Calculated properties

Calculations on M'-type YTaO₄ with GGA-PBEsol yield a mean interatomic distance between tantalum and its 4 nearest neighbouring atoms of 1.930 Å.